Calculated properties

r2SCAN+rVV10 predicts that HNMe2 adsorbed on GaN(10-10), with one OH on each top Ga and one H on each top N (coverage 1.01 per nm², intact) has a shortest hydrogen bond donated by surface O-H groups, H···N distance of 1.71 angstrom.

r2SCAN+rVV10 gives SiH3(NMe2) adsorbed on α-cristobalite SiO2(101) with 4.9 NH2 per nm² (coverage 0.61 per nm², intact) (remark: the surface is metastable, as it has a lower form) a closest H···N hydrogen-bonding contact, surface N-H as donor of 2.12 angstrom and a largest change in silicon-nitrogen bond length on adsorption of 0.022 angstrom.

r2SCAN+rVV10 gives EtOH adsorbed on Si(111), with one F on each top Si atom (coverage 0.87 per nm², intact) (remark: an idealized termination) a shortest H-bond distance r(H···F), adsorbate O-H donor of 1.87 angstrom and a largest change in carbon-oxygen bond length on adsorption of 0.017 angstrom.